First-principles data

crystal; case; theory; remark; result
CH2CHCC/β-Mo2N(001) (mixed Mo/N termination); -; RPBE//rev-vdW-DF2; "the same calculation in rev-vdW-DF2 missed its lab check; the program warned about an electronic state"; ΔE_form (ref. CH4(g) and H2(g)) 5.19 eV
O interstitial in an amorphous In-Ga mixed oxide (In:Ga = 1:2 by moles of metal); site that forms a peroxide in charge state 0, with O–Ga bond lengths of 1.88 and 2.12 Å for one O and 2.00 and 2.01 Å for the other, EF at the CBM, referenced to ½O2; HISS; "a learned potential made the glass; not checked against measurements, and a related check on crystals missed; a single hole may be bound too weakly; one site in one model; includes a lasting rearrangement of the glass"; defect formation energy E^f[X^q] for q = -1 -0.83 eV
cyclo[C(CHCH2)CHCHCHCH](ads) on Ir(111); -; optB88-vdW//rev-vdW-DF2; the same calculation in rev-vdW-DF2 missed its lab check; ΔE_form (ref. CH4(g) and H2(g)) 5.17 eV
interstitial H atom near the interface of a HfO2 layer on Si(001); 7.9 Å into the Si from interface 2, the lower (001) face of Si against HfO2, bonded to 2 Si at charge +1, bonded to 1 Si at charge -1, Fermi level at the VBM of Si, against H2 molecules; HISS; "one site in one model; its depth differs with its charge; not checked against measurements"; E^f (q = +1) 0.62 eV